DFT results

Crystal, Space group, Theory, Cell volume per atom [Å³ per atom]
WTiHfC2, "R3m, #160", N12, 12.1